Calculated properties

We ran r2SCAN on SrTa3O4 in Amm2 and found that its mass per unit volume is 10.13 g/cc, its ΔE vs. competing phases is 96 meV/atom, its E_coh is 7.11 eV atom⁻¹ and its D(E_F) is 0.38 per eV per atom.

When ZnScO2 in R3m is calculated with r2SCAN, the mass per unit volume is 4.74 g/cc, the ΔE vs. competing phases is 79 meV/atom, the E_coh is 5.54 eV atom⁻¹ and the D(E_F) is 0.03 per eV per atom.

We ran r2SCAN+rVV10 on Cu2SnPS4F in P2_1 and found that its mass per unit volume is 4.22 g/cc, its ΔE vs. competing phases is 30 meV/atom and its E_coh is 3.88 eV atom⁻¹.

We ran r2SCAN on KBaMn4Cu2As5 in I4mm and found that its mass per unit volume is 5.32 g/cc, its ΔE vs. competing phases is 81 meV/atom, its E_coh is 3.47 eV atom⁻¹ and its D(E_F) is 0.38 per eV per atom.

We ran r2SCAN+U on Cd2NiO3 in P-3m1 and found that its mass per unit volume is 7.87 g/cc and its ΔE vs. competing phases is 59 meV/atom.

We ran r2SCAN on CrB-type YSi and found that its mass per unit volume is 4.47 g/cc, its E_coh is 5.29 eV atom⁻¹ and its D(E_F) is 0.476 per eV per atom. In the lab, YSi (Cmcm) shows a density of 4.53 g/cm³ (X-ray).

We ran r2SCAN+rVV10 on Ta3Te5 in P63/mmc and found that its mass per unit volume is 9.53 g/cc, its ΔE vs. competing phases is 148 meV/atom, its E_coh is 4.97 eV atom⁻¹ and its D(E_F) is 0.51 per eV per atom.

When FeV3S4Cl4 in Cc is calculated with r2SCAN+D4, the mass per unit volume is 3.31 g/cc and the ΔE vs. competing phases is 37 meV/atom.